Calculated properties

MACE-MPA-0 (machine-learned potential) gives B₂GeMgN₄ (#121) (uniaxially strained by +2.4% along [100]) an energy relative to the unstrained cell of 3.338 meV/atom and a uniaxial stress, positive in tension of 5.311 GPa.

PBEsol gives SrMgS2O8 (R-3) (+1.5% biaxial strain in the (0001) plane) an energy relative to the unstrained cell of 2.032 meV/atom and a mean in-plane stress, positive in tension of 1.814 GPa.

SevenNet-l3i5 (machine-learned potential) gives Sn3InO (Pm-3m) (+1% biaxial strain in the (001) plane) an energy relative to the unstrained cell of 0.415 meV/atom and a mean in-plane stress, positive in tension of 0.279 GPa.

SCAN gives zinc-blende MgSe (F-43m) (-0.75% biaxial strain in the (110) plane) an energy relative to the unstrained cell of 0.894 meV/atom and a mean in-plane stress, positive in tension of -0.622 GPa.